Computed values

triclinic Na4Cu(P3O9)2·4H2O (No. 2) | r2SCAN | elastic stiffness C24: -6.4 GPa | elastic stiffness C25: 2.3 GPa | elastic stiffness C26: -1.4 GPa | elastic stiffness C34: 9.7 GPa | elastic stiffness C35: -4.1 GPa | elastic stiffness C36: -4.9 GPa
tetragonal PdPt6Cu (No. 123) | r2SCAN | elastic stiffness C11: 323 GPa | elastic stiffness C12: 215 GPa | elastic stiffness C13: 210 GPa | elastic stiffness C33: 323 GPa | elastic stiffness C44: 97.2 GPa | elastic stiffness C66: 100 GPa
orthorhombic PdRhIrS4 (No. 74) | r2SCAN | elastic stiffness C11: 161 GPa | elastic stiffness C12: 106 GPa | elastic stiffness C13: 123 GPa | elastic stiffness C22: 184 GPa | elastic stiffness C23: 123 GPa | elastic stiffness C33: 127 GPa
triclinic C24H24O2S6 (No. 2) | r2SCAN+rVV10 | elastic stiffness C11: 21.5 GPa | elastic stiffness C12: 9.7 GPa | elastic stiffness C13: 12.7 GPa | elastic stiffness C22: 17.0 GPa | elastic stiffness C23: 7.7 GPa | elastic stiffness C33: 20.5 GPa
C9H11NOS (P-1) | r2SCAN+rVV10 | elastic stiffness C24: -1.1 GPa | elastic stiffness C25: -0.1 GPa | elastic stiffness C26: 0.8 GPa | elastic stiffness C34: 5.0 GPa | elastic stiffness C35: -3.2 GPa | elastic stiffness C36: -1.7 GPa
monoclinic La6YIn2 (No. 12) | r2SCAN | elastic stiffness C46: -1.0 GPa
rhombohedral Y2Pt3Ge (No. 166) | r2SCAN | elastic stiffness C11: 284 GPa | elastic stiffness C12: 91.5 GPa | elastic stiffness C13: 101 GPa | elastic stiffness C33: 275 GPa | elastic stiffness C44: 48.4 GPa | elastic stiffness C14: -3.7 GPa
C26H20B2Cl2N4O4 (P-1) | r2SCAN+rVV10 | elastic stiffness C24: 0.3 GPa | elastic stiffness C25: -2.6 GPa | elastic stiffness C26: 0.1 GPa | elastic stiffness C34: -0.2 GPa | elastic stiffness C35: 10.2 GPa | elastic stiffness C36: -0.5 GPa
tetragonal SrAgAu2Zn (No. 119) | r2SCAN | elastic stiffness C11: 76.7 GPa | elastic stiffness C12: 58.5 GPa | elastic stiffness C13: 70.2 GPa | elastic stiffness C33: 109 GPa | elastic stiffness C44: 10.9 GPa | elastic stiffness C66: 16.2 GPa
Cr2SeS2 (Immm) | r2SCAN | elastic stiffness C44: 25.7 GPa | elastic stiffness C55: 70.8 GPa | elastic stiffness C66: 47.8 GPa
tetragonal La2Rh4Ge3Si (No. 115) | r2SCAN | elastic stiffness C11: 205 GPa | elastic stiffness C12: 106 GPa | elastic stiffness C13: 114 GPa | elastic stiffness C33: 198 GPa | elastic stiffness C44: 58.9 GPa | elastic stiffness C66: 39.5 GPa
triclinic BaCu2SnSe3S (No. 1) | r2SCAN+rVV10 | elastic stiffness C45: 0.6 GPa | elastic stiffness C46: 3.5 GPa | elastic stiffness C56: 4.6 GPa
tetragonal Ca5Cu2Zn (No. 140) | r2SCAN | elastic stiffness C11: 49.9 GPa | elastic stiffness C12: 23.2 GPa | elastic stiffness C13: 23.1 GPa | elastic stiffness C33: 43.7 GPa | elastic stiffness C44: 16.8 GPa | elastic stiffness C66: 17.9 GPa
monoclinic ordered W0.5Mo0.5Te2 (No. 8) | r2SCAN+rVV10 | elastic stiffness C46: -9.6 GPa
orthorhombic AlOF (No. 62) | r2SCAN | elastic stiffness C11: 240 GPa | elastic stiffness C12: 43.8 GPa | elastic stiffness C13: 77.9 GPa | elastic stiffness C22: 208 GPa | elastic stiffness C23: 45.4 GPa | elastic stiffness C33: 166 GPa
hexagonal Mg4PdPtSi2 (No. 187) | r2SCAN | elastic stiffness C11: 223 GPa | elastic stiffness C12: 96.8 GPa | elastic stiffness C13: 36.3 GPa | elastic stiffness C33: 146 GPa | elastic stiffness C44: 54.9 GPa
triclinic MgW4O12 (No. 1) | r2SCAN+U | elastic stiffness C11: 185 GPa | elastic stiffness C12: 63.0 GPa | elastic stiffness C13: 14.3 GPa | elastic stiffness C22: 208 GPa | elastic stiffness C23: 57.2 GPa | elastic stiffness C33: 333 GPa
rhombohedral Pd3ZnSb8 (No. 148) | r2SCAN | elastic stiffness C11: 121 GPa | elastic stiffness C12: 63.5 GPa | elastic stiffness C13: 63.9 GPa | elastic stiffness C33: 119 GPa | elastic stiffness C44: 38.9 GPa | elastic stiffness C14: 11.2 GPa
orthorhombic TaFeGa (No. 74) | r2SCAN | elastic stiffness C44: 124 GPa | elastic stiffness C55: 118 GPa | elastic stiffness C66: 113 GPa
orthorhombic Ti2Co3Ni3 (No. 47) | r2SCAN | elastic stiffness C11: 255 GPa | elastic stiffness C12: 166 GPa | elastic stiffness C13: 144 GPa | elastic stiffness C22: 300 GPa | elastic stiffness C23: 150 GPa | elastic stiffness C33: 326 GPa
orthorhombic MgCd2S3 (No. 36) | r2SCAN | elastic stiffness C44: 16.1 GPa | elastic stiffness C55: 16.0 GPa | elastic stiffness C66: 17.5 GPa
cubic Ag4InSn (No. 216) | r2SCAN | elastic stiffness C11: 97.8 GPa | elastic stiffness C12: 69.3 GPa | elastic stiffness C44: 32.4 GPa
tetragonal Sc2Ni3IrGe4 (No. 115) | r2SCAN | elastic stiffness C11: 212 GPa | elastic stiffness C12: 100 GPa | elastic stiffness C13: 137 GPa | elastic stiffness C33: 211 GPa | elastic stiffness C44: 56.7 GPa | elastic stiffness C66: 71.1 GPa
tetragonal CaRh2P2 (No. 139) | r2SCAN | elastic stiffness C11: 233 GPa | elastic stiffness C12: 95.3 GPa | elastic stiffness C13: 103 GPa | elastic stiffness C33: 246 GPa | elastic stiffness C44: 80.5 GPa | elastic stiffness C66: 97.1 GPa